{"formula": "H interstitial in an amorphous In-Si mixed oxide (In:Si = 5:1 by moles of metal)", "case": "simulation cell of 155 atoms, sample ID 3", "xc": "HSE06 (relaxed in HSE06)", "remark": "a learned potential made the glass; the activation energy is too high, to judge by measurements on In-Ga-Zn oxides", "E_m (long-range, from the deepest site), q = +1 [eV]": 1.48}
{"formula": "hydrogen interstitial defect in amorphous In-Ga-Zn oxide of metal composition In:Ga:Zn = 1:1:2", "case": "simulation cell of 162 atoms, sample ID 3", "xc": "r²SCAN", "remark": "a learned potential made the glass; the activation energy is too high, to judge by measurements", "E_m (long-range, from the deepest site), q = +1 [eV]": 0.98}
{"formula": "H_i in a-SnO2", "case": "simulation cell of 156 atoms, sample ID 3", "xc": "HSE06 (relaxed in HSE06)", "remark": "a learned potential made the glass; the activation energy is too high, to judge by measurements on In-Ga-Zn oxides", "E_m (long-range, from the deepest site), q = +1 [eV]": 1.21}